1. monoclinic In2GaAl5As8 (No. 6), Ge_{Al} (site 5 of 5), 1 out of 10: HSE (remark: doubtful: it includes the strain energy of another functional's geometry) substitution energy E_sub 2.08 eV